Calculations on the gas-phase dissociation CuF(vtms) → Cu(vtms) + F (vtms: vinyltrimethylsilane) with r2SCAN-D4//ωB97X-D3(BJ) (remark: not checked against measurements) yield a bond dissociation energy at 0 K of 5.93 eV.
Calculations on the gas-phase dissociation RuO2F2 → RuO2F + F with ωB97M-V//ωB97X-D3(BJ) (remark: not checked against measurements) yield a bond dissociation energy at 0 K of 3.06 eV.
Calculations on cleavage of the CH2C(O)OH–H bond in gas-phase AcOH (parent molecule: acetic acid) with PBE0-D3(BJ)//ωB97X-D3(BJ) (remark: not checked against measurements) yield a bond dissociation energy at 0 K of 4.04 eV.
Calculations on the gas-phase dissociation RhCp(py) → RhCp + pyridine (py: pyridine) with B2GP-PLYP-D3(BJ)//ωB97X-D3(BJ) (remark: not checked against measurements) yield a bond dissociation energy at 0 K of 2.57 eV.
With r2SCAN-D4//ωB97X-D3(BJ), we obtain for the splitting of NiS(g) into atomic nickel and atomic sulfur (remark: not checked against measurements; an electronic state is unsure) a bond dissociation energy at 0 K of 3.90 eV.
With B2GP-PLYP-D3(BJ)//ωB97X-D3(BJ), we obtain for the gas-phase dissociation Nb(NtBu)(NEt2)3 → Nb(NEt2)3 + NtBu (remark: not checked against measurements) a bond dissociation energy at 0 K of 6.13 eV.
With ωB97M-V//ωB97X-D3(BJ), we obtain for the gas-phase dissociation SiFBrI2 → SiFI2 + Br (remark: not checked against measurements) a bond dissociation energy at 0 K of 3.78 eV.
With ωB97M-V//ωB97X-D3(BJ), we obtain for the gas-phase dissociation AlMe2(CH2tBu) → AlMe2 + CH2tBu (remark: not checked against measurements) a bond dissociation energy at 0 K of 3.49 eV.
With r2SCAN-D4//ωB97X-D3(BJ), we obtain for cleavage of the FCO–F bond in gas-phase COF2 (remark: not checked against measurements) a bond dissociation energy at 0 K of 5.15 eV.
With PBE0-D3(BJ)//ωB97X-D3(BJ), we obtain for the gas-phase dissociation InMe3(NH3) → InMe2(NH3) + CH3 (remark: not checked against measurements) a bond dissociation energy at 0 K of 2.72 eV.
With ωB97M-V//ωB97X-D3(BJ), we obtain for the dissociation of gaseous RhCl(CO)2 into RhCl(CO) and CO (remark: not checked against measurements; a ground state's spin is unsure) a bond dissociation energy at 0 K of 1.63 eV.
Calculations on the gas-phase dissociation InMe2(PH3) → InMe2 + PH3 with r2SCAN-D4//ωB97X-D3(BJ) (remark: not checked against measurements) yield a bond dissociation energy at 0 K of 0.28 eV.
With PBE0-D3(BJ)//ωB97X-D3(BJ), we obtain for the gas-phase dissociation Si(nPr) → Si + nPr (remark: not checked against measurements) a bond dissociation energy at 0 K of 2.80 eV.
Calculations on the splitting of NbH(g) into atomic niobium and atomic hydrogen with ωB97M-V//ωB97X-D3(BJ) (remark: not checked against measurements) yield a bond dissociation energy at 0 K of 2.67 eV.
With B2GP-PLYP-D3(BJ)//ωB97X-D3(BJ), we obtain for the gas-phase dissociation B2Cl4 → BCl2 + BCl2 (parent molecule: diboron tetrachloride) (remark: not checked against measurements) a bond dissociation energy at 0 K of 4.27 eV.
Calculations on the gas-phase dissociation PCl → P + Cl with B2GP-PLYP-D3(BJ)//ωB97X-D3(BJ) (remark: not checked against measurements) yield a bond dissociation energy at 0 K of 3.27 eV.
With r2SCAN-D4//ωB97X-D3(BJ), we obtain for cleavage of the GeH2–H bond in gas-phase GeH3 (remark: not checked against measurements) a bond dissociation energy at 0 K of 2.61 eV.
With CCSD(T)//ωB97X-D3(BJ), we obtain for the gas-phase dissociation RuMeF3 → RuMeF2 + F (remark: not checked against measurements; a ground state's spin is unsure) a bond dissociation energy at 0 K of 3.21 eV.
Calculations on the gas-phase dissociation MoCl5(NHMe2) → MoCl5 + HNMe2 with r2SCAN-D4//ωB97X-D3(BJ) (remark: not checked against measurements) yield a bond dissociation energy at 0 K of 1.13 eV.
Calculations on the gas-phase dissociation HfCl4(NHMe2) → HfCl4 + HNMe2 with PBE0-D3(BJ)//ωB97X-D3(BJ) (remark: not checked against measurements) yield a bond dissociation energy at 0 K of 1.10 eV.
Calculations on the gas-phase dissociation AlEt2Cl → AlEtCl + C2H5 with ωB97M-V//ωB97X-D3(BJ) (remark: not checked against measurements) yield a bond dissociation energy at 0 K of 3.34 eV.
With r2SCAN-D4//ωB97X-D3(BJ), we obtain for the gas-phase dissociation Si(CH2Ph)F3 → Si(CH2Ph)F2 + F (remark: not checked against measurements) a bond dissociation energy at 0 K of 6.84 eV.
Calculations on the gas-phase dissociation ZrCl4(NH3) → ZrCl3(NH3) + Cl with PBE0-D3(BJ)//ωB97X-D3(BJ) (remark: not checked against measurements) yield a bond dissociation energy at 0 K of 4.73 eV.
Calculations on the gas-phase dissociation BOCl2 → BOCl + Cl with CCSD(T)//ωB97X-D3(BJ) (remark: not checked against measurements) yield a bond dissociation energy at 0 K of 0.96 eV.
Calculations on the gas-phase dissociation InCl(NEt2) → In(NEt2) + Cl with B2GP-PLYP-D3(BJ)//ωB97X-D3(BJ) (remark: not checked against measurements) yield a bond dissociation energy at 0 K of 2.36 eV.
With r2SCAN-D4//ωB97X-D3(BJ), we obtain for the gas-phase dissociation GeEt3 → GeEt2 + C2H5 (remark: not checked against measurements) a bond dissociation energy at 0 K of 1.90 eV.
With B2GP-PLYP-D3(BJ)//ωB97X-D3(BJ), we obtain for cleavage of the W(OH)–O bond in gas-phase WO(OH) (remark: not checked against measurements; a ground state's spin is unsure) a bond dissociation energy at 0 K of 7.82 eV.
Calculations on the gas-phase dissociation SnMe(NH2) → SnMe + NH2 with ωB97M-V//ωB97X-D3(BJ) (remark: not checked against measurements) yield a bond dissociation energy at 0 K of 3.23 eV.
With B2GP-PLYP-D3(BJ)//ωB97X-D3(BJ), we obtain for the gas-phase dissociation Nb(NtBu)Br3 → Nb(NtBu)Br2 + Br (remark: not checked against measurements) a bond dissociation energy at 0 K of 4.13 eV.
With PBE0-D3(BJ)//ωB97X-D3(BJ), we obtain for the loss of one Te atom from Te(NH2) to give NH2 in the gas phase (remark: not checked against measurements) a bond dissociation energy at 0 K of 2.26 eV.
With r2SCAN-D4//ωB97X-D3(BJ), we obtain for cleavage of the TiCl–H bond in gas-phase TiHCl (remark: not checked against measurements) a bond dissociation energy at 0 K of 2.68 eV.
Calculations on the gas-phase dissociation MoMeCl2 → MoMeCl + Cl with B2GP-PLYP-D3(BJ)//ωB97X-D3(BJ) (remark: not checked against measurements) yield a bond dissociation energy at 0 K of 4.11 eV.